{"compound": "cluster of 6 Ti atoms on Si(111) with each top Si atom bonded to one CH₃", "system": "lowest-energy structure found, unreacted with the surface", "method": "r2SCAN+rVV10", "remark": "this method missed its lab check; may include a change of the surface itself; includes a change of depth between the clusters; rests on an intact structure that is metastable against reacting with the surface", "fragmentation energy, N → 4 + 2 atoms, both fragments adsorbed [eV]": 3.23}